Computed values

1. pseudomorphic Pd on Rh(100): RPBE (remark: the same calculation in r2SCAN+rVV10 missed its lab check on wetting) binding energy per atom of the first monolayer against free atoms (positive if bound) 3.43 eV, energy per atom to bury the first monolayer under the substrate's top layer 0.60 eV
2. pseudomorphic Pt overlayer on Ag(100): rev-vdW-DF2 (remark: the same calculation in r2SCAN+rVV10 missed its lab check on wetting; the program warned about an electronic state) binding energy per atom of the first monolayer against free atoms (positive if bound) 5.26 eV
3. coherent Pt film on TiN(111) whose next N plane is entirely O: rev-vdW-DF2 (remark: the same calculation in r2SCAN+rVV10 missed its lab check on wetting; the program warned about an electronic state; an idealized termination) binding energy per atom of the first monolayer against free atoms (positive if bound) 4.08 eV
4. pseudomorphic Pd overlayer on W(110): RPBE (remark: the same calculation in r2SCAN+rVV10 missed its lab check on wetting) binding energy per atom of the first monolayer against free atoms (positive if bound) 4.03 eV, energy per atom to bury the first monolayer under the substrate's top layer 1.34 eV
5. pseudomorphic Nb overlayer on Rh(110): r2SCAN+rVV10 in VASP (remark: this method missed its lab check on wetting; the slab's magnetism may be an artefact) binding energy per atom of the first monolayer against free atoms (positive if bound) 7.45 eV
6. pseudomorphic Nb overlayer on Al(111): PBEsol (remark: the same calculation in r2SCAN+rVV10 missed its lab check on wetting; the program warned about an electronic state) binding energy per atom of the first monolayer against free atoms (positive if bound) 7.02 eV
7. pseudomorphic Pd overlayer on Ag(111): RPBE (remark: the same calculation in r2SCAN+rVV10 missed its lab check on wetting) binding energy per atom of the first monolayer against free atoms (positive if bound) 2.91 eV, energy per atom to bury the first monolayer under the substrate's top layer -0.29 eV
8. pseudomorphic V overlayer on Rh(111): PBEsol (remark: the same calculation in r2SCAN+rVV10 missed its lab check on wetting; the program warned about an electronic state) binding energy per atom of the first monolayer against free atoms (positive if bound) 6.02 eV